Simulation summary

[r2SCAN+rVV10] (100)-oriented freestanding β-Ga2O3 (C2/m) film 6 cation layers thick, indexed on a 12.2 × 3.0 × 5.8 Å cell, 2×1 cell, with 2 × (O replaced by NH) on each face per 35 Å² cell (remark: not checked against measurements): σ_surf along the 6.08 Å cell vector (tension-positive convention) = 2.26 N/m, τ_⊥ (surface stress normal to the 6.08 Å cell edge, tension positive) = 0.26 N/m, absolute in-plane shear surface stress parallel to the 6.08 Å cell edge = 0.00 N/m